Relaxed structures from a DFT study of these cases:
- C on O's site with added H near the interface of amorphous HfO2 on amorphous In3GaZn2O8
- C on O's site near the interface of amorphous HfO2 on amorphous In3GaZn2O8

They can include metastable forms and reference structures, such as a clean host or a free molecule. Learned potentials proposed many of the starting structures, and made any amorphous part.

A periodic cell (CGa10Hf40In30O159Zn20, charge +6), relaxed in HSE06:
260
Lattice="11 0 0 0 11 0 0 0 26.6804" pbc="T T T"
O 5.235 3.342 0.036
In 1.709 9.279 0.298
O 4.347 5.832 0.364
O 5.065 10.948 0.544
Ga 0.823 4.089 0.736
O 3.461 8.309 0.785
In 9.632 1.821 0.924
O 10.529 5.415 0.939
Zn 4.939 1.772 1.073
O 0.416 7.802 1.156
O 6.989 5.337 1.41
Zn 6.902 7.407 1.384
O 8.866 7.35 1.535
O 7.466 9.634 1.466
In 9.608 9.395 1.82
O 0.549 2.644 1.915
O 1.921 5.049 2.029
In 4.795 9.519 2.033
O 0.701 10.213 1.975
In 1.83 0.968 2.078
Zn 5.729 4.049 2.063
In 3.61 6.546 2.114
Zn 7.187 0.385 2.198
In 8.848 5.316 2.297
O 3.498 2.163 2.448
Ga 0.702 6.457 2.415
O 9.233 0.449 2.494
O 6.295 2.173 2.515
O 9.094 3.253 2.709
O 5.389 7.627 2.77
O 3.131 10.453 3.054
Zn 2.962 3.817 3.286
O 4.572 4.99 3.403
O 2.09 7.306 3.382
O 5.82 10.621 3.608
O 10.511 5.878 3.699
In 1.537 9.236 3.717
Zn 4.373 0.935 3.789
Zn 7.726 2.355 3.798
In 10.909 3.494 3.884
O 10.199 9.097 3.91
O 0.751 1.375 4.199
O 7.887 5.833 4.153
In 10.016 0.197 4.492
In 5.761 6.477 4.488
In 9.31 7.345 4.837
O 1.807 3.873 4.92
O 8.047 0.628 4.961
In 6.646 9.959 5.406
O 3.825 1.733 5.465
O 7.022 3.077 5.456
O 7.05 7.969 5.493
O 9.715 3.718 5.581
Ga 8.013 4.688 5.667
O 3.915 7.034 5.829
O 1.854 9.369 5.775
In 1.695 1.824 6.029
In 2.61 5.416 6.141
Zn 5.229 3.43 6.197
O 6.264 5.335 6.237
O 10.75 0.521 6.515
O 9.927 8.43 6.509
Ga 3.363 8.645 6.511
O 4.712 9.934 6.484
In 7.662 1.553 6.824
O 9.008 5.884 6.835
Ga 4.354 0.701 6.927
Zn 0.314 9.679 6.895
Zn 6.416 7.019 7.176
O 3.793 4.141 7.254
O 7.366 10.555 7.335
O 1.032 5.83 7.387
In 10.473 4.383 7.478
O 5.673 1.82 7.57
O 2.722 0.802 7.774
O 0.874 2.763 7.824
Ga 9.265 7.413 7.824
O 8.957 2.621 7.98
O 2.796 8.441 8.385
In 10.521 1.255 8.499
O 7.647 7.849 8.557
O 5.347 6.686 8.759
Zn 1.477 6.856 8.918
O 0.413 10.291 8.879
In 4.716 4.611 9.059
Zn 2.288 2.49 9.164
In 6.911 9.822 9.166
O 10.384 7.58 9.276
In 2.624 10.357 9.307
O 9.78 4.819 9.519
Zn 5.485 1.513 9.607
O 4.841 10.606 9.655
O 4.077 2.759 9.88
In 8.255 3.331 9.85
O 6.676 4.668 9.9
O 3.194 5.809 9.924
In 4.074 7.695 9.995
Ga 10.382 9.273 10.016
O 7.263 1.5 10.224
In 6.955 6.721 10.22
O 8.75 10.047 10.176
O 9.9 1.918 10.446
O 2.121 0.716 10.708
Ga 10.251 6.113 10.749
O 5.969 8.616 10.767
O 1.55 3.184 10.915
O 1.048 6.815 10.898
O 3.172 9.036 11.334
In 2.116 5.028 11.52
O 8.659 6.867 11.474
In 8.596 0.625 11.584
Ga 4.865 10.038 11.594
O 10.981 9.387 11.791
In 3.419 1.978 11.892
In 10.827 2.96 12.03
Zn 0.933 0.119 12.111
O 10.775 5.027 12.228
O 5.114 0.775 12.264
O 8.231 3.806 12.312
O 3.754 3.934 12.372
O 5.637 6.385 12.523
In 1.538 8.064 12.593
O 10.417 1.089 12.949
Zn 7.557 5.738 12.88
In 9.151 8.482 12.939
C 7.444 3.205 13.136
O 8.039 10.259 13.058
O 7.459 1.948 13.244
Ga 4.385 5.295 13.289
O 2.563 6.236 13.341
O 2.323 0.77 13.447
O 5.119 9.669 13.502
O 10.783 7.346 13.65
O 6.694 3.97 13.843
Zn 5.858 7.903 13.85
O 0.919 3.497 13.895
O 7.737 7.356 14.004
Hf 6.251 0.331 14.229
Hf 0.246 5.447 14.26
Zn 3.333 10.23 14.342
O 2.293 8.585 14.515
Zn 9.599 0.413 14.726
Hf 1.096 1.702 14.874
O 5.137 1.86 15.129
O 4.313 5.204 15.107
O 9.52 5.138 15.179
O 0.345 10.736 15.363
O 7.896 0.23 15.487
Hf 3.12 6.982 15.46
O 10.246 2.167 15.553
O 4.931 7.862 15.602
Zn 8.162 6.534 15.674
Hf 5.688 3.804 15.882
O 1.365 5.925 15.911
O 5.571 10.584 16.042
O 2.37 2.313 16.222
O 2.908 10.701 16.212
O 7.432 2.726 16.418
O 6.773 5.374 16.457
Hf 9.264 3.607 16.562
Hf 1.258 9.655 16.782
Hf 4.269 1.056 16.879
O 7.68 7.847 17.027
Hf 5.813 8.845 17.174
O 2.485 7.841 17.259
Hf 7.785 0.87 17.38
O 4.539 3.311 17.39
O 10.741 8.114 17.371
O 0.177 4.087 17.541
O 9.483 10.664 17.733
Hf 2.058 3.265 17.948
Hf 0.864 6.453 17.908
O 8.768 4.795 18.095
O 9.258 2.112 18.221
O 5.923 1.181 18.285
Hf 7.071 5.961 18.41
O 5.322 7.333 18.431
Hf 9.019 8.754 18.383
O 7.196 9.956 18.438
O 4.494 9.841 18.471
O 1.239 10.629 18.491
O 3.329 1.745 18.673
O 2.262 5.109 18.784
O 0.89 2.123 19.13
Hf 10.481 0.548 19.299
O 6.008 4.68 19.311
Hf 5.224 2.897 19.513
Hf 10.128 3.697 19.476
O 8.342 7.168 19.528
Hf 3.707 8.112 19.496
O 10.749 5.835 19.551
O 1.569 7.619 19.683
O 10.056 9.415 19.999
Hf 5.898 10.652 20.024
Hf 2.498 0.639 20.173
O 6.845 2.348 20.491
O 8.689 4.498 20.647
O 4.525 0.985 20.736
O 9.842 1.956 20.706
O 3.657 6.52 20.742
O 2.703 9.665 20.749
Hf 1.589 5.716 20.767
O 5.064 8.995 20.901
O 0.623 0.152 21.038
O 0.509 3.964 21.069
O 4.323 3.644 21.198
Hf 9.32 6.316 21.182
Hf 0.706 9.032 21.236
O 7.38 10.557 21.291
O 2.305 1.893 21.762
O 0.164 6.949 21.879
Hf 7.524 3.437 21.97
O 8.074 7.586 22.11
Hf 0.308 2.107 22.151
Hf 4.444 5.449 22.326
O 6.453 5.168 22.39
O 2.29 5.583 22.631
Hf 3.905 9.102 22.65
Hf 4.173 2.117 22.717
Hf 8.241 9.503 22.658
O 1.979 8.524 22.838
O 10.259 9.37 22.803
O 8.896 5.332 23.044
O 4.208 0.001 23.141
O 6.236 2.319 23.231
O 8.952 2.59 23.241
O 4.832 7.357 23.294
O 4.099 3.998 23.712
O 0.624 0.664 23.752
O 0.467 3.235 23.84
Hf 7.283 6.573 23.801
Hf 1.379 6.851 23.897
O 8.643 10.893 24.228
O 7.302 8.635 24.252
Hf 9.75 4.192 24.542
Hf 7.576 1.663 24.65
O 3.257 1.798 24.621
Hf 10.533 10.23 24.711
O 10.944 5.896 24.927
O 3.721 9.162 24.858
O 6.14 0.199 24.956
O 5.757 5.791 25.002
O 2.833 6.276 25.1
Hf 4.131 0.068 25.291
Hf 1.206 1.88 25.305
O 0.613 8.489 25.27
O 8.039 3.48 25.438
O 8.434 6.221 25.474
Hf 4.514 7.395 25.622
Hf 3.856 4.37 25.669
Hf 7.316 9.877 26.065
O 10.871 0.547 26.218
O 10.597 3.117 26.202
O 9.318 9.147 26.21
O 2.169 3.523 26.299
Zn 6.875 4.756 26.261
Hf 10.043 7.125 26.369
O 6.06 8.307 26.537
O 2.399 0.297 26.556
O 7.961 0.944 26.621

A periodic cell (CGa10Hf40In30O159Zn20, charge +4), relaxed in HSE06:
260
Lattice="11 0 0 0 11 0 0 0 26.6804" pbc="T T T"
In 1.726 9.236 0.287
O 4.373 5.766 0.355
O 5.066 0.011 0.538
O 3.481 8.276 0.747
Ga 0.831 4.074 0.751
In 9.645 1.821 0.948
O 10.512 5.39 0.921
Zn 5.046 1.88 1.077
O 0.428 7.772 1.139
O 7.015 5.318 1.43
Zn 6.914 7.403 1.428
O 7.447 9.651 1.477
O 8.873 7.36 1.592
In 9.617 9.414 1.797
In 1.885 0.934 1.941
O 0.593 2.591 1.911
O 0.699 10.202 1.92
O 1.941 5.06 1.972
In 4.834 9.518 1.969
In 3.649 6.523 2.109
Zn 7.201 0.423 2.209
In 8.888 5.28 2.32
O 3.544 2.147 2.396
Zn 5.898 4.14 2.42
Ga 0.736 6.449 2.418
O 9.23 0.426 2.486
O 6.402 2.283 2.49
O 9.155 3.221 2.731
O 5.376 7.633 2.769
O 3.107 10.408 2.957
Zn 2.998 3.798 3.234
O 2.119 7.325 3.33
O 4.573 5.037 3.466
O 5.774 10.71 3.535
O 10.504 5.929 3.669
In 1.535 9.234 3.709
Zn 4.238 0.88 3.792
Zn 7.768 2.403 3.874
In 10.954 3.391 3.943
O 10.266 9.113 3.905
O 7.908 5.681 4.203
O 0.642 1.313 4.296
In 9.951 0.134 4.516
In 5.758 6.615 4.609
In 9.237 7.404 4.637
O 1.814 3.889 4.747
O 8.011 0.675 4.916
O 7.274 8.1 4.955
In 6.618 9.953 5.287
O 3.525 1.403 5.458
O 7.026 3.101 5.559
O 9.726 3.644 5.607
Ga 8.059 4.665 5.768
O 3.839 6.929 5.777
O 1.823 9.271 5.787
In 2.564 5.272 6.073
In 1.541 1.328 6.185
O 6.286 5.486 6.242
O 4.734 9.75 6.405
O 9.895 7.975 6.535
Ga 3.343 8.514 6.519
O 10.655 0.124 6.569
Zn 5.43 3.576 6.587
In 7.615 1.488 6.831
Ga 4.276 0.499 6.867
Zn 0.26 9.275 6.957
O 3.757 4.102 7.247
O 0.869 5.538 7.216
O 7.396 10.438 7.188
O 8.758 5.334 7.427
O 5.596 1.612 7.459
In 10.491 3.98 7.577
O 2.704 0.457 7.81
O 0.773 2.324 7.926
Ga 9.13 7.072 7.872
Zn 6.403 6.084 8.007
O 8.975 2.342 8.076
O 2.792 8.22 8.357
In 10.282 0.701 8.582
O 6.334 4.158 8.64
Zn 1.255 6.597 8.739
O 7.509 7.606 8.658
O 0.442 9.785 8.949
In 6.873 9.654 8.966
In 4.36 4.385 9.244
O 10.386 7.108 9.278
Zn 2.06 2.169 9.363
In 2.619 10.118 9.384
Zn 5.449 1.397 9.462
In 7.994 3.534 9.644
O 2.668 5.461 9.632
O 5.246 6.469 9.649
O 4.917 10.478 9.569
O 8.882 10.142 9.664
O 9.987 4.266 9.836
O 3.949 2.49 9.903
O 7.203 1.681 10.163
In 3.519 7.37 10.196
Ga 10.249 8.892 10.164
O 10.186 1.319 10.585
O 2.199 0.602 10.709
Ga 9.739 5.945 10.782
In 6.878 7.145 10.809
O 7.92 5.367 11.019
O 1.528 7.137 11.013
O 1.522 3.091 11.112
O 6.527 9.141 11.069
In 8.389 0.489 11.289
O 9.065 7.711 11.262
O 3.415 9.078 11.415
In 1.895 5.051 11.582
Ga 5.016 10.128 11.58
Zn 0.643 0.348 11.768
In 10.555 3.068 11.761
O 10.989 9.5 11.846
In 3.447 2.029 11.945
O 3.84 4.164 12.08
O 5.275 0.877 12.247
O 10.738 5.217 12.226
O 8.426 2.85 12.467
O 5.633 6.511 12.66
In 1.562 8.281 12.729
Zn 7.473 5.508 13.035
O 10.812 1.435 13.122
In 9.289 8.662 13.102
O 8.281 10.531 13.077
C 7.614 3.508 13.192
Ga 4.263 5.421 13.266
O 2.575 0.975 13.547
O 2.575 6.355 13.469
O 5.236 9.839 13.628
O 10.876 7.522 13.844
O 6.755 2.862 13.87
O 1.168 3.824 13.927
O 7.807 7.34 13.868
Zn 5.938 8.042 13.925
Hf 6.269 0.552 14.266
Hf 0.288 5.581 14.34
Zn 3.39 10.389 14.354
Zn 9.701 0.629 14.598
O 2.351 8.71 14.645
Hf 1.157 1.957 14.703
O 4.362 5.217 15.075
O 4.983 1.858 15.207
O 9.567 5.245 15.264
O 7.987 0.472 15.378
O 0.422 10.885 15.365
O 10.322 2.369 15.536
Hf 3.169 7.049 15.522
Zn 8.168 6.606 15.619
O 4.983 7.934 15.642
Hf 5.683 3.783 15.857
O 1.415 6.002 15.993
O 5.821 10.753 16.2
O 2.375 2.309 16.286
O 3.053 10.651 16.294
O 6.816 5.376 16.383
O 7.388 2.76 16.507
Hf 9.236 3.655 16.572
Hf 1.288 9.758 16.711
Hf 4.259 1.087 16.98
O 7.684 7.904 16.988
Hf 5.825 8.926 17.222
Hf 7.737 0.86 17.337
O 4.613 3.362 17.406
O 2.558 7.868 17.352
O 10.771 8.177 17.365
O 0.138 4.135 17.581
O 9.449 10.682 17.699
Hf 1.996 3.299 17.95
Hf 0.883 6.534 17.945
O 8.737 4.813 18.142
O 9.247 2.12 18.211
O 5.928 1.226 18.38
Hf 7.066 5.996 18.364
O 5.332 7.392 18.448
Hf 9.034 8.778 18.373
O 4.501 9.917 18.512
O 7.209 9.964 18.51
O 1.236 10.697 18.467
O 3.33 1.856 18.734
O 2.245 5.141 18.813
O 0.863 2.155 19.151
Hf 10.463 0.578 19.264
O 6.008 4.761 19.329
Hf 5.231 2.969 19.525
Hf 10.094 3.719 19.482
O 8.326 7.191 19.507
Hf 3.687 8.16 19.489
O 10.731 5.881 19.568
O 1.544 7.662 19.719
O 10.053 9.445 19.986
Hf 5.9 10.713 20.068
Hf 2.478 0.682 20.175
O 6.826 2.412 20.542
O 9.814 1.973 20.704
O 8.683 4.522 20.68
O 3.642 6.573 20.741
O 4.504 1.026 20.768
Hf 1.565 5.738 20.777
O 2.688 9.704 20.75
O 5.057 9.041 20.921
O 0.602 0.182 21.026
O 0.482 3.991 21.08
O 4.293 3.692 21.192
Hf 9.302 6.347 21.177
Hf 0.694 9.068 21.245
O 7.366 10.616 21.356
O 2.278 1.923 21.768
O 0.141 6.979 21.899
Hf 7.521 3.477 22.015
Hf 0.276 2.126 22.144
O 8.061 7.61 22.12
Hf 4.433 5.49 22.311
O 6.441 5.198 22.406
O 2.281 5.62 22.632
Hf 4.158 2.148 22.705
Hf 3.901 9.131 22.657
Hf 8.218 9.524 22.691
O 1.968 8.562 22.847
O 10.236 9.398 22.806
O 4.208 0.029 23.143
O 8.888 5.343 23.058
O 6.215 2.355 23.26
O 8.937 2.602 23.278
O 4.813 7.378 23.302
O 0.591 0.677 23.738
O 4.063 4.036 23.681
O 0.45 3.253 23.839
Hf 7.292 6.579 23.828
Hf 1.37 6.88 23.902
O 7.294 8.636 24.282
O 8.629 10.909 24.262
O 3.218 1.814 24.588
Hf 9.737 4.216 24.572
Hf 7.544 1.695 24.688
Hf 10.518 10.246 24.721
O 6.146 0.19 24.947
O 10.95 5.909 24.934
O 3.752 9.191 24.868
O 5.773 5.807 25.007
O 2.823 6.312 25.106
Hf 4.138 0.108 25.29
Hf 1.185 1.899 25.28
O 0.601 8.504 25.264
O 8.045 3.506 25.472
O 8.447 6.23 25.484
Hf 3.853 4.337 25.644
Hf 4.517 7.389 25.62
Hf 7.305 9.887 26.084
O 10.861 0.565 26.213
O 10.599 3.119 26.21
O 9.312 9.149 26.228
O 2.171 3.5 26.302
Zn 6.769 4.675 26.311
O 5.286 3.187 26.398
Hf 10.043 7.115 26.385
O 2.388 0.279 26.525
O 7.95 0.96 26.648
O 6.054 8.308 26.574

A periodic cell (CGa10Hf40In30O159Zn20, charge +3, net moment 1 μB), relaxed in HSE06:
260
Lattice="11 0 0 0 11 0 0 0 26.6804" pbc="T T T"
O 4.37 5.788 0.334
In 1.718 9.247 0.277
O 5.058 0.014 0.524
Ga 0.825 4.077 0.742
O 3.481 8.294 0.726
In 9.638 1.824 0.937
O 10.502 5.391 0.899
Zn 5.05 1.871 1.097
O 0.419 7.778 1.114
O 7.031 5.321 1.41
Zn 6.908 7.406 1.418
O 7.437 9.674 1.471
O 8.865 7.366 1.571
In 9.622 9.407 1.785
In 1.891 0.938 1.949
O 0.601 2.593 1.904
O 1.942 5.073 1.944
O 0.705 10.202 1.917
In 4.833 9.532 1.97
In 3.651 6.538 2.094
Zn 7.213 0.413 2.289
In 8.896 5.275 2.323
O 3.554 2.145 2.435
Zn 5.907 4.139 2.387
Ga 0.739 6.46 2.4
O 9.246 0.417 2.459
O 6.436 2.29 2.469
O 9.177 3.218 2.739
O 5.376 7.641 2.751
O 3.104 10.411 2.96
Zn 3.014 3.824 3.235
O 2.119 7.345 3.296
O 4.593 5.048 3.426
O 10.5 5.958 3.645
O 5.752 10.717 3.55
In 1.538 9.239 3.727
Zn 4.2 0.865 3.857
Zn 7.762 2.457 3.891
O 10.266 9.11 3.897
In 10.993 3.369 3.962
O 7.911 5.654 4.21
O 0.665 1.296 4.309
In 9.946 0.136 4.491
In 5.749 6.6 4.605
In 9.22 7.399 4.619
O 1.834 3.983 4.729
O 8.002 0.686 4.863
O 7.262 8.099 4.892
In 6.607 9.94 5.295
O 3.491 1.319 5.541
O 7.036 3.113 5.594
O 9.781 3.68 5.613
O 3.83 6.929 5.736
Ga 8.079 4.659 5.799
O 1.835 9.279 5.806
In 2.567 5.287 6.138
In 1.53 1.125 6.239
O 6.3 5.498 6.254
O 4.754 9.71 6.415
O 10.627 0.048 6.534
O 9.888 7.873 6.525
Ga 3.35 8.482 6.582
In 7.63 1.464 6.806
Zn 5.46 3.594 6.764
Zn 0.232 9.188 6.94
Ga 4.284 0.429 6.958
O 7.467 10.414 7.149
O 5.607 1.603 7.424
O 3.771 4.218 7.394
O 0.991 5.49 7.442
O 8.766 5.244 7.478
In 10.563 3.946 7.597
O 2.727 0.321 7.915
O 0.801 2.237 7.923
Ga 9.131 6.995 7.894
O 9.016 2.314 8.024
Zn 6.279 6.118 8.008
O 2.856 8.11 8.376
In 10.254 0.624 8.568
O 6.259 4.161 8.695
O 7.51 7.563 8.652
Zn 1.386 6.669 8.931
O 0.409 9.761 8.882
In 6.994 9.637 8.968
Zn 2.12 2.015 9.331
O 10.383 7.007 9.262
Zn 5.502 1.439 9.437
In 4.263 4.47 9.407
In 2.514 9.897 9.484
O 5.131 10.503 9.534
In 7.995 3.536 9.556
O 5.198 6.482 9.621
O 8.95 10.102 9.691
O 9.985 4.213 9.835
O 3.967 2.488 9.882
O 7.279 1.662 10.069
O 2.635 5.599 10.206
Ga 10.44 8.796 10.236
O 10.261 1.292 10.545
O 2.214 0.524 10.702
In 3.634 7.356 10.674
O 1.327 7.933 10.749
Ga 9.758 5.912 10.757
In 6.877 7.094 10.794
O 7.917 5.333 11.041
O 6.642 9.087 11.124
O 1.625 3.014 11.171
In 8.451 0.503 11.262
O 9.117 7.667 11.251
O 3.542 9.24 11.41
Ga 5.16 10.162 11.492
In 10.612 3.066 11.634
Zn 0.668 0.374 11.787
In 3.526 1.905 11.908
O 10.742 9.661 11.999
In 2.098 4.781 12.099
O 5.377 0.883 12.205
O 4.063 4.003 12.216
O 10.741 5.218 12.215
O 8.525 2.7 12.299
O 5.058 6.844 12.355
In 1.248 8.337 12.79
In 9.02 8.701 13.04
O 10.821 1.479 13.123
C 7.789 3.308 13.135
Zn 7.691 5.308 13.072
O 8.086 10.601 13.063
Ga 5.01 5.181 13.202
O 2.14 6.442 13.432
O 2.586 0.973 13.542
O 5.236 9.882 13.642
O 7.579 7.234 13.726
O 6.959 2.659 13.822
Zn 5.738 8.032 13.804
O 1.192 3.883 13.932
O 10.579 7.57 13.91
Hf 6.338 0.524 14.226
Hf 0.164 5.65 14.3
Zn 3.393 10.357 14.291
Zn 9.735 0.676 14.626
O 2.251 8.745 14.606
Hf 1.174 1.974 14.669
O 4.272 5.239 14.938
O 5.007 1.893 15.168
O 9.412 5.248 15.196
O 8.044 0.426 15.404
Hf 3.075 6.989 15.361
O 0.451 10.946 15.384
O 10.343 2.433 15.513
Zn 8.014 6.632 15.541
O 4.878 7.932 15.586
Hf 5.635 3.804 15.827
O 1.324 6.01 15.957
O 5.845 10.789 16.202
O 2.386 2.322 16.261
O 3.084 10.646 16.26
O 6.721 5.406 16.394
O 7.349 2.774 16.482
Hf 9.194 3.664 16.545
Hf 1.322 9.757 16.675
Hf 4.255 1.118 16.922
O 7.644 7.938 16.924
Hf 5.764 8.922 17.149
Hf 7.706 0.855 17.325
O 2.525 7.842 17.273
O 4.584 3.409 17.383
O 10.749 8.195 17.35
O 0.111 4.146 17.56
O 9.422 10.694 17.703
Hf 1.973 3.31 17.921
Hf 0.87 6.559 17.907
O 8.707 4.826 18.112
O 9.227 2.133 18.184
Hf 9.007 8.785 18.336
O 5.892 1.24 18.363
Hf 7.026 6.004 18.354
O 5.321 7.401 18.421
O 1.24 10.695 18.445
O 4.474 9.901 18.488
O 7.172 9.962 18.48
O 3.318 1.874 18.703
O 2.225 5.144 18.789
O 0.848 2.16 19.119
Hf 10.455 0.583 19.236
O 5.986 4.77 19.335
Hf 10.075 3.728 19.449
Hf 5.211 2.972 19.508
O 10.716 5.894 19.547
O 8.304 7.203 19.476
Hf 3.677 8.156 19.464
O 1.542 7.672 19.691
O 10.039 9.439 19.959
Hf 5.877 10.697 20.029
Hf 2.468 0.687 20.139
O 6.813 2.427 20.521
O 4.491 1.027 20.741
O 9.804 1.977 20.676
O 8.669 4.533 20.655
Hf 1.549 5.743 20.747
O 3.63 6.565 20.719
O 2.679 9.712 20.732
O 5.04 9.03 20.898
O 0.591 0.188 20.999
O 0.469 3.995 21.052
Hf 9.291 6.358 21.143
O 4.279 3.691 21.182
Hf 0.681 9.075 21.214
O 7.338 10.611 21.329
O 2.266 1.924 21.742
O 0.13 6.987 21.873
Hf 7.507 3.489 21.994
Hf 0.265 2.132 22.118
O 8.048 7.616 22.095
Hf 4.416 5.493 22.297
O 6.426 5.207 22.39
O 2.264 5.622 22.609
Hf 3.887 9.139 22.635
Hf 4.146 2.148 22.686
Hf 8.206 9.53 22.664
O 1.956 8.568 22.825
O 10.226 9.403 22.78
O 8.88 5.351 23.034
O 4.204 0.034 23.125
O 6.204 2.36 23.238
O 8.93 2.61 23.248
O 4.796 7.385 23.281
O 0.581 0.682 23.717
O 4.053 4.038 23.672
O 0.438 3.256 23.82
Hf 7.285 6.588 23.807
Hf 1.363 6.887 23.881
O 8.624 10.915 24.228
O 7.287 8.646 24.259
Hf 9.728 4.224 24.549
O 3.206 1.813 24.568
Hf 7.544 1.696 24.659
Hf 10.51 10.249 24.698
O 3.743 9.202 24.849
O 6.139 0.2 24.932
O 10.942 5.915 24.912
O 5.767 5.817 24.988
O 2.818 6.322 25.084
O 0.595 8.511 25.245
Hf 4.131 0.115 25.279
Hf 1.175 1.901 25.264
O 8.028 3.516 25.436
O 8.441 6.233 25.459
Hf 3.844 4.351 25.636
Hf 4.513 7.404 25.604
Hf 7.3 9.905 26.081
O 10.859 0.562 26.192
O 10.588 3.119 26.196
O 9.301 9.154 26.209
O 2.159 3.509 26.279
Zn 6.763 4.683 26.293
O 5.261 3.205 26.426
Hf 10.033 7.117 26.369
O 2.386 0.293 26.519
O 7.962 0.969 26.606
O 6.058 8.313 26.555
